Calculated properties

According to DFT (r2SCAN), an ordered Hg0.5Mg0.5Te(11-20) slab (R3m, rhombohedral) (9.2 Å thick) has an electron affinity of 3.98 eV. At the DFT (PBEsol) level, a ZnAlPS(11-20) slab (R3m, rhombohedral) (17.2 Å thick) shows an electron affinity of 4.05 eV. At the r2SCAN+D3(BJ) level, Se substituting for I in a sheet of ZrS2I2 (1 in 12) shows an electron affinity of 5.54 eV. At the DFT (r2SCAN) level, a TiGeO4(100) slab (I-4m2, tetragonal) (7.4 Å thick) shows an electron affinity of 4.16 eV. At the DFT-LDA level, an ordered Mg0.5Zn0.5O(100) slab (P-4m2, tetragonal) (4.9 Å thick) shows an electron affinity of 3.89 eV. At the DFT (r2SCAN) level, a RbMo3Se3(0001) slab (P6_3/m, hexagonal) (4.5 Å thick) shows an electron affinity of 4.15 eV. At the BLYP level, a CsAu2P(110) slab (Cmcm, orthorhombic) (8.7 Å thick) shows an electron affinity of 2.32 eV. According to DFT (r2SCAN), the (100) surface of AgGaO2 (Pna21) (8.2 Å film) has an electron affinity of 5.05 eV. According to PBEsol+U, a CaCu2O3(100) slab (Pmmn, orthorhombic) (8.1 Å thick) has an electron affinity of 3.98 eV. At the LAK level, a NaIrS2(11-20) slab (P-3m1, trigonal) (9.1 Å thick) shows an electron affinity of 4.11 eV. According to HISS, tantalum on the tin site (TaSn) in a sheet of SnTeS4 (1/12 substitution) has an electron affinity of 5.13 eV. At the r2SCAN+D3(BJ) level, a 2D slab of SnGeS2Se2 (Cm, monoclinic) (4 layers thick) (remark: doubtful) shows an electron affinity of 5.39 eV.